First-principles data

Q: What does LDA give for hexagonal TiAl3C3 in P63/mmc?
A: The average DOS within approximately ±0.4 eV of the Fermi level is 0.218 states/eV per atom.

Q: What does r2SCAN give for a substitutional N impurity at the C site in hexagonal Re2C in P63/mmc (1 out of 8)?
A: The average DOS within approximately ±0.4 eV of the Fermi level is 0.239 states/eV per atom.